First-principles data

1. Hf3Os2Tl in P4/mmm, #123: r2SCAN meta-GGA G 70.5 GPa, Young's modulus of elasticity 181 GPa